{"formula": "tetragonal ordered Ge0.75Si0.25", "sg": "P-4m2, no. 115", "xc": "GGA-PBE", "second-order elastic constant C33 [GPa]": 117.8, "second-order elastic constant C44 [GPa]": 61.31, "Poisson's ratio ν_H in the Hill approximation": 0.200, "H_V (empirical estimate) [GPa]": 7.648, "polycrystalline longitudinal sound velocity [km/s]": 5.513, "polycrystalline shear wave velocity [km/s]": 3.376}
{"formula": "trigonal Al3As2Sb", "sg": "P3m1, no. 156", "case": "on the lattice of Al3P2Sb", "xc": "GGA-PBEsol", "second-order elastic constant C33 [GPa]": 152.8, "second-order elastic constant C44 [GPa]": 29.14, "Poisson's ratio ν_H in the Hill approximation": 0.327, "polycrystalline longitudinal sound velocity [km/s]": 5.623, "polycrystalline shear wave velocity [km/s]": 2.854, "θ_D from the mean sound velocity [K]": 334.1}